Simulation summary

r2SCAN run on Gd3Ni6Ga2 in Im-3m, no. 229 finished: E_f = -0.48 eV per atom